| Compound | Space group | Functional | Result |
|---|---|---|---|
| ZnPd2Pt | Pmmm, #47 | r2SCAN+SOC | average volume per atom 14.6 Å³/atom |
| Ru2CaSrSiGe | P4mm, #99 | PBEsol+DMFT | maximum PM-phase persistent d-shell moment 0.045 μB; maximum short-time (τ = 0) d-shell moment 1.390 μB; quasiparticle mass renormalization 1.072 |